r2SCAN ΔSCF on r2SCAN+rVV10 geometries run on clean Co(0001), surface Co atom (bonded to H and 9 Co, and to Si of the adsorbate; 0.1 Å above the adsorbate-free surface's top heavy atom) beside reacted SiH(NMe2)3 (split into C6H18N3Si (on Co) and H (on Co)), areal coverage of 1.19 per square nanometer (remark: its lab check passed, but had no case like this; its calibration, in a metal, may not carry over; other products may be lower; about the mean of a spin-split line) finished: Co 2p3/2 core-level binding energy relative to E_F (calibrated against one experimental peak) = 778.42 eV
r2SCAN ΔSCF on r2SCAN+rVV10 geometries run on CoSi2(111) (bare, Si-Co-Si termination), surface Co atom (bonded to 7 Si, and to Mo of the adsorbate; 0.5 Å below the adsorbate-free surface's top heavy atom) beside intact adsorbed MoO2Cl2, areal coverage of 0.91 per square nanometer (remark: its lab check passed, but had no case like this; partly dissociated, with a bond stretched by over 18%; its calibration, in a metal, may not carry over) finished: Co 2p3/2 core-level binding energy relative to E_F (calibrated against one experimental peak) = 778.45 eV